With optB86b-vdW on r²SCAN geometries, we obtain for Cd<sub>i</sub> diffusion in Ti<sub>2</sub>AlN (#194) (remark: not checked against measurements) a migration energy in the (001) plane of 0.28 eV, an upper-bound activation energy for migration in three dimensions of 10.80 eV and a formation energy of the highest transition state for Cd migration, referenced to bulk Cd of 3.24 eV.
With RPBE on r²SCAN geometries, we obtain for Fe<sub>i</sub> diffusion in IrO<sub>2</sub> (iridium dioxide) (#136) (remark: not checked against measurements) a migration barrier E<sub>m</sub> (∥ [001]) of 0.35 eV, a 3D migration barrier of 1.81 eV and a formation energy of the highest transition state for Fe migration, referenced to bulk Fe of 2.54 eV.